wurtzite GaN (space group P63mc), Li on Ga's site next to O on N's site, net spin 1 μB at charge 0 and 0 μB at charge -1
functional: r2SCAN + one-dimensional multiphonon theory with HSE06 coupling
remark: from an extrapolated curve; near or past the s-wave limit, so it only shows fast capture; such values missed their lab check badly, and real capture can be far faster
direct multiphonon capture cross-section at 300 K (hole capture at charge -1): 2.6e-14 cm²

Nb (niobium metal) (space group Im-3m), Li in solid solution
functional: PBEsol on r2SCAN geometries
remark: the same calculation in r2SCAN missed its lab check on differences between solutes
equilibrium activation energy of diffusion by vacancies, from its most stable site: 3.26 eV

hydroxylated wurtzite ZnO(0001) with 5.6×10¹⁴ cm⁻² bridging OH groups, reaction OH* + N2H4 → NHNH2* + H2O (surface group's replacement), surface supercell of 1.08 nm²
functional: r2SCAN+rVV10
remark: not checked against measurements; the polar slab has an unscreened field; the product isn't quite the equation's
reaction energy (from the separated reactants to the separated products): -0.19 eV
reaction energy (from the separated reactants to the adsorbed products, before desorption): -1.38 eV
desorption energy of the gaseous product: 1.19 eV

(111) surface of TiN with a full NH overlayer where the next nitrogen layer would lie, F atom (bonded to Ti of the surface) of reacted NF3 (split into F2HN (with H from the slab, with no bond to the surface) and F (on Ti)), coverage 1.08 × 10¹⁴ cm⁻²
functional: r2SCAN ΔSCF on r2SCAN+rVV10 geometries
remark: not checked against measurements; an idealized termination; other products may be lower
core-level F 1s binding-energy shift (relative to F bonded to N in gaseous NF3, after adding the adsorbate-free surface's work function): -7.30 eV
initial-state part of the F 1s shift (relative to F bonded to N in gaseous NF3, after adding the adsorbate-free surface's work function): -4.51 eV
final-state (screening) part of the F 1s shift (relative to F bonded to N in gaseous NF3, after adding the adsorbate-free surface's work function): -2.79 eV

short-circuited TiN(111)/Pca2_1-Hf0.5Zr0.5O2(001)/TiN(111) heterostructure with each electrode terminated by its N plane, 8 cation planes thick, ordered alloy, rock-salt TiN strained to fit the film, abrupt single-domain model, polarization counted from cubic fluorite, with 1/2 H added for each outermost cation at its top interface
functional: TASK on r2SCAN+rVV10 geometries
remark: not checked against measurements; an electrode reconstructed
difference between the polarities in the two interfaces' mean electron barrier (polarized up minus down): 0.12 eV

AlSb:Cd (F-43m, N_Cd = 5.4×10²⁰ cm⁻³, 3.12% of Al sites), without spin-orbit coupling, r2SCAN+rVV10 cell size and shape kept as before doping, periodically spaced neutral dopants
functional: HSE06 on r2SCAN geometries
remark: this method missed its lab check
optical effective mass (undoped host with as many holes in rigid bands): 0.413 m_e
unscreened plasma energy (undoped host with as many holes in rigid bands): 1.34 eV

Cl diffusion along the coincidence interface of Mo(110) with Si-terminated 3C-SiC(111), 6:5 lattice match, 19.5° rotation, strains of 2.3% and 0.2% in SiC
functional: DFT-PBEsol
remark: the same calculation in r2SCAN missed its lab check; an idealized interface; may depend on the cell's width
migration barrier of the pair of substitutional Cl and a vacancy on Mo sites (along [1-12]): 3.15 eV

monoclinic zirconium oxide, Ti-Y pair (Ti_Zr–Y_Zr), charge 0, spin 1/2, about C1 symmetry, nucleus: Ti with 6 O at 1.85 to 2.14 Å, part of the defect, 2.85 Å from the atom with the most spin
functional: r2SCAN on HSE06 geometries
remark: transition-metal guests' couplings missed their lab check; a lower, rearranged state exists; in a test radical the isotropic part was over 25% off the all-electron value
isotropic ⁴⁷Ti hyperfine coupling a: 1.57 MHz
axial ⁴⁷Ti hyperfine coupling b (A∥ = a + 2b): 0.07 MHz

the reaction Rh(acac)(cod)* + O* → Rh(cyclo[CH2CH2CHCHCH2CHCHCH])(acac)* + OH* on Rh(211), acac: acetylacetonate, cod: 1,5-cyclooctadiene
functional: r2SCAN+rVV10//rev-vdW-DF2
remark: this method puts whole depositions too far uphill; an adsorbate's ring lies on the surface, and has nearly left its metal; the slab's lower magnetic state isn't used
reaction energy (each species adsorbed separately): -0.95 eV

bond scission in SiH4* giving SiH3* + H* on Si-terminated tetragonal WSi2(112) after adsorption of an additional 7.2 Si atoms nm⁻², A = 1.24 nm²
functional: harmonic transition-state theory on RPBE//rev-vdW-DF2
remark: the surface itself rearranges; an adsorbed state may be short-lived
log10 of the backward rate constant in s⁻¹ (300 °C, per site at unit coverages): -2.0

(10-14) surface of MgCl2, ligand transfer Cl* + Zn(CH3)2 → CH3* + ZnCl(CH3), which hands CH3 to a top Mg atom (originally bonded to 5 Cl), cell area 1.56 nm²
functional: ωB97M-V//r2SCAN+rVV10
remark: not checked against measurements
adsorption energy before reaction (negative if bound): -0.60 eV
reaction energy (from the separated reactants to the separated products): 1.08 eV

trivalent silicon center (three Si-Si back bonds) plus added oxygen near the (001) Si/HfSiO4 boundary, 0.6 Å into the silicon from its lower (001) interface with HfSiO4 (interface 2)
functional: DFT-r2SCAN
remark: one site in one model; the site was built around H, so may be tight; a lower structure may be missing; the passivant also bonds to other atoms; includes a wider rearrangement of the stack; not checked against measurements
passivation reaction energy (negative if exothermic) exchanging atoms with O2 molecules (Fermi level at mid-gap of Si): -3.04 eV
passivation reaction energy (negative if exothermic) from H2O, releasing H2 (Fermi level at mid-gap of Si): -0.55 eV

protolytic elimination of CH4 from W(CH3)4(NH2)2 + NH3 to form W(CH3)3(NH2)3 in the gas phase
functional: PW6B95-D3(BJ)//ωB97X-D3(BJ)
remark: the same calculation in ωB97M-V missed its lab check on transition metals' reaction enthalpies
reaction enthalpy at 298 K: -102.6 kJ/mol

a 4-layer stack of GaSe in AbbA BaaB AbbA BaaB stacking, sites lettered from the bottom, anions in capitals
functional: DFT (LDA)
remark: not checked against measurements
mean electrostatic potential at layer 2's atoms minus layer 1's (from the bottom): 10.3 mV
mean electrostatic potential at layer 3's atoms minus layer 2's (from the bottom): 0.0 mV
mean electrostatic potential at layer 4's atoms minus layer 3's (from the bottom): -10.3 mV

orthorhombic (Pca2_1) Hf0.5Zr0.5O2(001) ferroelectric capacitor with Mo(110) electrodes at zero bias, 8 cation planes thick, ordered alloy, bcc Mo strained to fit the film, abrupt single-domain model, polarization counted from cubic fluorite, with Hf in place of all the outermost cations at its top interface
functional: RPBE on r2SCAN+rVV10 geometries
remark: not checked against measurements
difference between the polarities in the two interfaces' mean electron barrier (polarized up minus down): -0.03 eV
energy difference between the polarities (polarized up minus down): 0.01 J/m²

In-Zn-O in the amorphous phase (In:Zn at. ratio 5:1), In atom (bonded to 4 O at 2.03 to 2.14 Å), undefected host, quenched structure no. 5
functional: LAK on r2SCAN geometries
remark: such values missed their lab check, which had only other elements; a learned potential made the glass
quadrupole coupling C_Q of ¹¹⁵In: 282 MHz

the gas-phase reaction In(C5Me5) → In + C5Me5
functional: a collision-limit estimate on ωB97M-V//PBE0-D3(BJ)
remark: not checked against measurements; spin-orbit coupling is treated only roughly
log10 of an upper bound on the high-pressure rate constant in s⁻¹ (200 °C): -13.1
log10 of an upper bound on the high-pressure rate constant in s⁻¹ (300 °C): -7.9
log10 of an upper bound on the high-pressure rate constant in s⁻¹ (400 °C): -4.3

V_Ge center in the near-interface region of SiO2-on-Si0.75Ge0.25(110) with Si0.75Ge0.25 strained in plane to Si, 6.8 Å from interface 1 into the Si0.75Ge0.25, site bonded to 1 Ge plus 3 Si, E_F at Si0.75Ge0.25 valence-band top, chemical potential from Ge
functional: DFT-r2SCAN
remark: one site in one model; not checked against measurements
formation energy (charge -2): 4.18 eV

theta-aluminium oxide, F-Hf pair (F_O–Hf_Al), charge -1, spin 1/2, on the O site with 3 Al at a mean 1.83 Å and the Al site with 6 O at a mean 1.93 Å, about C1 symmetry, nucleus: O with 3 Al at 1.76 to 1.81 Å, 3.26 Å from the atom with the most spin
functional: PBEsol on HSE06 geometries
isotropic ¹⁷O hyperfine coupling a: -43.7 MHz
axial ¹⁷O hyperfine coupling b (A∥ = a + 2b): -6.82 MHz
quadrupole coupling eQVzz/h of ¹⁷O: 3.23 MHz
net spin on the atom (in its Voronoi cell): 0.049 electrons

Ir(111) (clean surface), Cl atom (in Cl3W; bonded to W) of the adsorbed product of the step WCl4* → WCl3* + Cl* (earlier: WCl5 dissociates at its bond to Cl), coverage 0.98 × 10¹⁴ cm⁻²
functional: r2SCAN ΔSCF on r2SCAN+rVV10 geometries
remark: not checked against measurements; the product may have lower forms
initial-state part of the Cl 2p3/2 shift (relative to Cl bonded to H in gaseous HCl, after adding the adsorbate-free surface's work function): -0.39 eV

interstitial O near the interface of SiO2 on GaN(1-100), 0.5 Å into the amorphous SiO2 from interface 1, bonded to 2 Si at charge 0, bonded to 2 Si at charge -2
functional: DFT-HSE06
remark: one site in one model; one charge is only metastable; the defect moves or rebonds away from this site; this method missed its lab check
transition level above valence band of GaN (0/-1): 3.36 eV
transition level below conduction band of GaN (0/-1): -0.15 eV
transition level above valence band of amorphous SiO2 (0/-1): 4.33 eV
transition level below conduction band of amorphous SiO2 (0/-1): 3.14 eV

CH3CH2OH on EtCp-precovered Mo(110) (2.3 EtCp/nm²), A = 1.75 nm²
functional: rev-vdW-DF2
net Bader charge on the adsorbate: -0.08 e
work function change on adsorption: 0.00 eV
highest harmonic wavenumber of the adsorbate: 3278 cm-1

(111) surface of aluminum, initially bare, with 4.8 hydrogen atoms added per square nanometer, recoil ejection of AlH from the surface, kick along the outward surface normal applied to AlH as a unit, 3 Al-Al and 2 Al-H surface bonds, Al 1.49 Å beneath the topmost atom, 0.83 nm² supercell, T = 0 K
functional: r2SCAN molecular dynamics
remark: this method missed its lab check on differences between elements' cohesive energies
threshold recoil energy (at which the Al leaves as AlH3): 1.69 eV

gaseous Mg(OH)(acac), name: (acetylacetonato)(hydroxo)magnesium
functional: binary-encounter-Bethe (BEB) theory on G0W0 levels//ωB97X-D3(BJ)
remark: not checked against measurements
total electron-impact ionization cross section at 70 eV: 19.8 Å²
total electron-impact ionization cross section at 100 eV: 19.6 Å²
total electron-impact ionization cross section at 200 eV: 15.9 Å²
total electron-impact ionization cross section at 500 eV: 9.55 Å²
total electron-impact ionization cross section at 1000 eV: 5.84 Å²

bilayer of HfSSe (Se-Hf-S from the bottom) on GaSe in AbbA AbC stacking, sites labeled bottom to top, uppercase for anions and lowercase for cations, strained to the same lattice parameter
functional: rev-vdW-DF2
remark: not checked against measurements; sensitive to the choice of valence shells
energy relative to AbbA BcA stacking: 71.96 meV per unit cell
interlayer spacing between the facing atomic planes: 3.742 Å

In-Ga-Zn oxide (amorphous, 1:3:6 metal atomic ratio), Ga atom (bonded to 4 O at 1.81 to 1.90 Å), undefected host, quenched structure no. 7
functional: r2SCAN with semicore states
remark: such values missed their lab check; a learned potential made the glass; the sign means little, as η is near 1
quadrupole coupling C_Q of ⁷¹Ga: -13.2 MHz

outdiffusion of nitrogen at the RuAl(100) surface with Al termination, weakest-bound N_ads of 7 per cell (9.8 atoms nm⁻²), starting 2.15–4.3 Å below the surface and ending in the first 2.15 Å below it, both at minimum-energy sites, coadsorbates staying on the surface
functional: BEEF-vdW on rescaled rev-vdW-DF2 geometries
remark: not checked against measurements; the saddle leads to a state with another adatom moved; not the effective barrier, as the route passes a lower minimum that would trap the atom
energy of the saddle point relative to the starting site (without zero-point energy): 1.65 eV

N on O's site with added H near the interface of amorphous Al2O3 on amorphous InGaZnO4, 2.5 Å into the amorphous InGaZnO4 from interface 1
functional: DFT-HSE06
remark: one site in one model; includes a wider rearrangement of the stack; the passivant doesn't stay bonded at the defect; an unsure charge correction; not checked against measurements
binding energy (positive if bound) relative to interstitial H 4.7 Å into the amorphous InGaZnO4 (Fermi level at the VBM of amorphous InGaZnO4): -0.45 eV
binding energy (positive if bound) relative to interstitial H 4.7 Å into the amorphous InGaZnO4 (Fermi level at mid-gap of amorphous InGaZnO4): -0.45 eV

Ga-Zn-O in the amorphous phase (Ga:Zn at. ratio 1:5), O atom (bonded to 1 Ga and 3 Zn at 1.86 to 2.09 Å), undefected host, quenched structure no. 4
functional: r2SCAN with semicore states
remark: such values missed their lab check; a learned potential made the glass
quadrupole coupling C_Q of ¹⁷O: -0.93 MHz

In-Zn-O in the amorphous phase (In:Zn at. ratio 2:1), In atom (bonded to 5 O at 2.10 to 2.16 Å), undefected host, quenched structure no. 7
functional: r2SCAN with semicore states
remark: such values missed their lab check, which had only other elements; a learned potential made the glass
quadrupole coupling C_Q of ¹¹⁵In: -142 MHz

(101) surface of α-cristobalite SiO2 bearing 2.4 trimethylsiloxy and 2.4 OH groups per square nanometer, Si atom (in a molecule with no bond to the surface; bonded to 3 O and C) of intact adsorbed Si(nPr)(OMe)3, coverage 0.61 × 10¹⁴ cm⁻²
functional: r2SCAN ΔSCF on r2SCAN+rVV10 geometries
remark: its lab check passed, but had no case like this; one of several forms of this termination
core-level Si 2p3/2 binding energy (from the vacuum level of the adsorbate-free surface, calibrated to one measured line): 106.84 eV
core-level Si 2p3/2 binding-energy shift (relative to the substrate's own line): -1.00 eV
initial-state part of the Si 2p3/2 shift (relative to the substrate's own line): -0.88 eV
final-state (screening) part of the Si 2p3/2 shift (relative to the substrate's own line): -0.12 eV

amorphous In-Ga-Zn oxide (In:Ga:Zn = 2:3:1), O atom (bonded to 1 In and 2 Ga; 3.47 Å from the defect) at an O vacancy holding two H (charge 0; as two H on metals; the missing O was bonded to 1 In and 2 Ga; nearest metals Ga at 1.8 Å, In at 2.2 Å, Ga at 2.4 Å, Ga at 3.4 Å and Ga at 3.8 Å)
functional: DFT-r2SCAN
remark: such values missed their lab check; a learned potential made the glass
quadrupole coupling C_Q of ¹⁷O: 4.97 MHz
field-gradient asymmetry η: 0.48